Computed values

Mg/Zr co-substituted AlN in the layered hexagonal phase, kept flat, with cation-site fractions of 16.7% and 16.7%, respectively, Al$_{32}$Mg$_8$Zr$_8$N$_{48}$ SQS supercell, one configuration, coherent with wurtzite (0001) at +2% biaxial strain by r2SCAN+rVV10 => effective coordination number of Al 3.9, mean bond length of Al 1.900 Å, effective coordination number of Mg 4.3, mean bond length of Mg 2.048 Å, effective coordination number of Zr 4.5, mean bond length of Zr 2.069 Å
rock-salt AlN co-doped with 8.33 at.% Be and 8.33 at.% Ge (cation basis), zero pressure, one Al$_{40}$Be$_4$Ge$_4$N$_{48}$ SQS by r2SCAN+rVV10 => effective coordination number of Al 6.0, mean bond length of Al 2.015 Å, effective coordination number of Ge 5.9, mean bond length of Ge 1.996 Å, effective coordination number of Be 3.4, mean bond length of Be 1.819 Å
Li/V co-substituted AlN in the layered hexagonal phase, kept flat, with cation-site fractions of 8.33% and 8.33%, respectively, zero pressure, one Al$_{40}$Li$_4$V$_4$N$_{48}$ SQS by r2SCAN+rVV10 => effective coordination number of Al 4.5, mean bond length of Al 1.934 Å, effective coordination number of Li 4.7, mean bond length of Li 2.055 Å, effective coordination number of V 4.4, mean bond length of V 1.875 Å
AlN, layered hexagonal, buckling suppressed by constraint, Hf dopant on 6.25% and compensating V$_{cation}$ on 2.08% of cation sites, Al$_{44}$Hf$_3$N$_{48}$ SQS supercell, one configuration, coherent with wurtzite (0001) at 0% biaxial strain by r2SCAN+rVV10 => effective coordination number of Al 3.5, mean bond length of Al 1.827 Å, effective coordination number of Hf 4.4, mean bond length of Hf 2.012 Å, effective coordination number of N 3.4, mean bond length of N 1.836 Å